Simulation summary

crystal	system	functional	remark	result
Hf(N(CH3)2)(NH3)Cp adsorbed on Hf/N-terminated HfN(100)	-	rev-vdW-DF2	-	longest Hf-C bond length within the adsorbate 2.60 Å; longest C-C bond length within the adsorbate 1.52 Å
bare (111)-oriented copper surface	surface Cu atom (bonded to 9 Cu, and to C of the adsorbate; 0.2 Å above the adsorbate-free surface's top heavy atom; one of 2 alike) beside intact adsorbed tricarbonyl(1,3-cyclohexadiene)ruthenium, adsorbed at an areal density of 1.14/nm²	RPBE ΔSCF on r2SCAN+rVV10 geometries	its lab check passed, but had no case like this; partly dissociated, with a bond stretched by over 18%; at best metastable, as a reacted form is lower	core-level Cu 2p3/2 binding energy (from the Fermi level, calibrated to one measured line) 932.89 eV; core-level Cu 2p3/2 binding-energy shift (relative to the substrate's own line) 0.08 eV